DFT results

Formula; Symmetry; System; Method; Remark; Result
stepped silicon (001)-(2×1) surface, rebonded SB edge structure, all other surface sites capped by H; -; reaction Si2H6(g) → Si2H5* + H* (dissociative adsorption) at two neighbouring rebonded atoms at a step's foot (bare Ge and bare Ge), 4.73 nm² cell; transition-state theory on r2SCAN+rVV10; this method missed its lab check on barriers; "common logarithm of the barrier-crossing frequency per free site, in s⁻¹, from the gas at 1 Torr and 400 °C 4.1; common logarithm of the barrier-crossing frequency per free site, in s⁻¹, from the gas at 1 Torr and 600 °C 3.6; common logarithm of the barrier-crossing frequency per free site, in s⁻¹, from the gas at 1 Torr and 800 °C 3.3; common logarithm of the barrier-crossing frequency per free site, in s⁻¹, from the gas at 1 Torr and 1000 °C 3.1; log10 of the rate coefficient in s⁻¹ for crossing the barrier out of the adsorbed state at 400 °C 11.4; log10 of the rate coefficient in s⁻¹ for crossing the barrier out of the adsorbed state at 600 °C 11.5"
CsCl-type LuMg; -; r2SCAN structure; r2SCAN + Boltzmann transport with a constant relaxation time; "this method missed its lab check on Hall coefficients for a constant mean free path; the mean Hall coefficient's sign depends on the scattering that is assumed"; low-field ordinary Hall constant at 295 K (positive if hole-like) -0.754 ×10⁻¹⁰ m³/C
dissociation step *CH2C → *CH2 + *C on the Si-terminated (111) facet of CoSi2; -; -; rev-vdW-DF2; the surface itself rearranges; "transition-state C–C bond length for the bond being broken 2.06 Å; magnitude of the imaginary frequency at the transition state in the rigid-slab approximation 353 cm-1; q_ads(TS), net Bader charge -2.21 e; change in forward activation energy on including zero-point energy -0.04 eV"
a-SiO2 (4.1 Si-CH3/nm²); -; "C atom (in a molecule with no bond to the surface; bonded to 2 H, O and C; one of 4 alike) of intact adsorbed Si(OEt)4, coverage 0.69 per nm²"; r2SCAN+rVV10; one small patch, and a learned potential made the glass; "C–H bond length 1.09 Å; C–O bond length 1.43 Å; d(C–C) 1.51 Å; vertical distance above the highest heavy atom of the adsorbate-free surface -1.0 Å"
gaseous BH(vinyl); -; name: hydrido(vinyl)boron; ωB97M-V//ωB97X-D3(BJ); not checked against measurements; ionization energy (adiabatic) 6.90 eV
N-doped Σ13 (431)[-111] symmetric tilt grain boundary in bcc Mo; -; one solute atom per 1.01 nm²; RPBE; only its sign in r2SCAN was checked against measurements; Rice-Wang change in work of separation per solute atom, solute at its most stable site on either fracture surface (negative if embrittling) -1.06 eV
interstitial oxygen in amorphous indium gallium oxide (In:Ga = 1:2); -; charge -2, as an oxide ion, with O bonded to Ga at 1.84 Å, Ga at 1.94 Å, In at 2.15 Å; r2SCAN meta-GGA; a learned potential made the glass; "maximum harmonic wavenumber ν̃_max of the defect atoms, host held fixed 596 cm-1; net atomic charge of that O from Bader analysis -1.31 e"
bare Cu(111) slab; -; "bis(cyclopentadienyl)cobalt adsorbed on a full inhibitor layer of acetylacetone (enol) (bound by Hacac → C5H7O2* + ½ H2; 2.7 per nm²), less one molecule per cell,, 1.48 nm² cell"; transition-state theory on optB88-vdW//r2SCAN+rVV10; "not checked against measurements; with estimated vibrations"; "Arrhenius activation energy of molecular desorption at 250 °C 1.13 eV; common logarithm of k_des in s⁻¹ for the molecularly adsorbed species leaving intact at 150 °C 3.0; common logarithm of k_des in s⁻¹ for the molecularly adsorbed species leaving intact at 250 °C 5.6; common logarithm of k_des in s⁻¹ for the molecularly adsorbed species leaving intact at 350 °C 7.3"
zinc-blende GaAs; F-43m; N on As's site next to interstitial H, charge +1; r2SCAN meta-GGA; "such values missed their lab check, which had only other elements; one k-point can split like atoms by about 0.3 eV"; "Ga 2p core-electron binding energy shift ΔCEBE referenced to defect-free bulk (initial-state model, mean of 3 atoms at a distance of 2.2 Å from the defect centre) 0.60 eV; ΔE_B(Ga 2p) w.r.t. perfect bulk (initial-state approx., 1 atom, 3.0 Å from defect center) 0.85 eV; ΔE_B(Ga 2p) w.r.t. perfect bulk (initial-state approx., 1 atom, 4.7 Å from defect center) 0.25 eV"
amorphous phase of In-Ga-Zn-O with 5:1:6 cation stoichiometry; -; "In atom (bonded to 5 O; 3.25 Å from the defect) at an O vacancy holding one H (charge +1; as H on metal; the missing O was bonded to 2 In and 2 Zn; nearest metals Zn at 1.9 Å, In at 2.0 Å, In at 2.2 Å, Zn at 2.4 Å and Zn at 3.0 Å)"; r2SCAN meta-GGA; "not checked against measurements; a learned potential made the glass; without the cell's charged background, about 0.2 eV higher per unit of positive charge; with the core hole its sign may differ"; "In 1s binding energy shift in the initial-state approximation, relative to the In mean in the pristine film 0.53 eV; change in the atom's initial-state In 1s binding energy on introducing the defect 0.01 eV"
hydroxylated m-ZrO2(-111) (per nm²: 2.3 terminal OH, 2.3 μ-OH, 2.3 H2O); -; band of the torsion of OH2 bonded to Zr (3 modes per cell), 1.3 nm² cell; rev-vdW-DF2; such values missed their lab check in r2SCAN+rVV10; intensity-weighted average harmonic wavenumber 515 cm-1
peroxide-type STH defect (q = +2) in a-InGaZnO (In/Ga/Zn = 3/1/1); -; on atoms within a few Å of an O site at the top of the valence band, originally bonded to Zn at 1.87 Å, Ga at 1.92 Å, In at 2.03 Å; HISS; "a learned potential made the glass; not checked against measurements, and a related check on crystals missed; a single hole may be bound too weakly; one site in one model"; correlation energy U -0.26 eV
gas-phase DEA reaction CHCl2I + e⁻ → CCl2I⁻ + H; -; -; ωB97M-V//ωB97X-D3(BJ); not checked against measurements; thermodynamic threshold (T = 0 K) 1.77 eV
isolated slab with 3 metal-atom layers built from bulk ferroelectric Pca21 Hf0.5Zr0.5O2 in the (100) orientation; -; polar axis c, Hf and Zr in alternate planes, bare, faces named by its polarization as cut; HSE06 on r2SCAN+rVV10 geometries; "not checked against measurements; the film left that phase as it relaxed, and what it became depends on the search"; "slab energy in excess of the bulk crystal divided by the total area of both surfaces 1.334 J m⁻²; energy with respect to the bulk monoclinic (P21/c) phase 774.1 meV per cation; vacuum level difference between the polar faces (positive minus negative) 0.00 eV"
CH2C(CH)OH on Ru(10-11); -; -; rev-vdW-DF2; this method missed its lab check; formation energy (gas-phase references: CH4, H2O, H2) 2.11 eV
zinc blende GaN with La on 16.7% of the cation sites; -; stress-free, one quasi-random Ga40La8N48 cell; DFT (PBEsol); the same calculation in HSE06 missed its lab check; theoretical E_gap (counting any defect levels) 1.3 eV
amorphous phase of In-Ga-Zn-O with 1:3:6 cation stoichiometry; -; "O atom (neighbours Ga at 1.79 Å (which has 3 O), Ga at 1.83 Å (4 O), Zn at 2.10 Å (5 O); 3.11 Å from the defect) at an O vacancy (charge +1; the missing O was bonded to 1 Ga and 3 Zn; nearest metals Zn at 2.1 Å, Zn at 2.2 Å, Zn at 2.5 Å, Ga at 2.5 Å and Ga at 3.1 Å)"; LAK on r2SCAN geometries; "a learned potential made the glass; this form is never the stable one in HSE06"; "integrated s spin density within the atom's PAW sphere 0.006 electrons; α minus β p-electron population in the atom's PAW sphere 0.066 electrons"
the gas-phase dissociative ionization e⁻ + PCl4 → PCl3⁺ + Cl + 2 e⁻; -; -; ωB97M-V//ωB97X-D3(BJ); not checked against measurements; thermodynamic threshold (T = 0 K) 10.69 eV
the gas-phase reaction GeEt4 → GeHEt3 + C2H4; -; -; transition-state theory on CCSD(T)//PBE0-D3(BJ); not checked against measurements; "log10 of the first-order rate coefficient at the high-pressure limit, in s⁻¹, at 200 °C -28.6; log10 of the first-order rate coefficient at the high-pressure limit, in s⁻¹, at 300 °C -21.1; log10 of the first-order rate coefficient at the high-pressure limit, in s⁻¹, at 400 °C -15.8"
two-atom system of uncharged Be and Se in free space; -; lowest electronic state found, spin-unrestricted; scalar-relativistic r2SCAN; -; "N_α − N_β at R = 1.5 Å 0.00; N_α − N_β at R = 1.6 Å 0.00"
hexagonal SiC; P63mc; Si-site Cu impurity at the basal 30° Shockley partial dislocation with C core, 4H polytype, Burgers vector 1/3⟨1-100⟩, line along ⟨11-20⟩, glide plane (0001), core structure: glide set, with its core atoms paired along the line, one defect per 12.3 Å of line; r2SCAN meta-GGA; not checked against measurements; "ε(0/-1) − E_VBM,bulk at the core 0.85 eV; bulk defect level (+1/0) above E_v 0.02 eV; bulk defect level (0/-1) above E_v 0.97 eV; bulk defect level (-1/-2) above E_v 1.63 eV; bulk defect level (-2/-3) above E_v 2.35 eV"
reaction Ir(C2H4)2Cp(g) + 3/2 Al(CH3)2Cl(g) → IrAl(s) + 1/2 AlCl3(g) + CpH(g) + 2 C2H4(g) + 3/2 C2H2(g) + 5/2 H2(g); -; -; ωB97M-V with measured sublimation enthalpies and rev-vdW-DF2's formation energy of the solid; this method missed its lab check; reaction enthalpy at 298 K 3.00 eV
hydroxylated rutile SnO2(110), with 4.7 terminal OH and 4.7 bridging OH per nm²; -; "reaction O-H* + O-InMe2* → (O)2InMe* + CH4 (later ligand exchange; following O-H* + InMe3 → O-InMe2* + CH4; the grafted In is bonded to one O and one OH of the surface), 1.29 nm² cell"; transition-state theory on rev-vdW-DF2//r2SCAN+rVV10; "r2SCAN+rVV10 missed its lab check on barriers; sensitive to the slab's thickness"; "log10 of the rate coefficient for crossing the barrier, in s⁻¹, at 100 °C -0.1; log10 of the rate coefficient for crossing the barrier, in s⁻¹, at 200 °C 2.7; log10 of the rate coefficient for crossing the barrier, in s⁻¹, at 300 °C 4.6; log10 of the rate coefficient for crossing the barrier, in s⁻¹, at 400 °C 5.9"
gas-phase reaction BH3(py) → BH3 + pyridine; -; py: pyridine; a collision-limit estimate on r2SCAN-D4//PBE0-D3(BJ); not checked against measurements; "upper-bound log10 k(p→∞) at 200 °C, with k in s⁻¹ 0.8; upper-bound log10 k(p→∞) at 300 °C, with k in s⁻¹ 3.7; upper-bound log10 k(p→∞) at 400 °C, with k in s⁻¹ 5.7"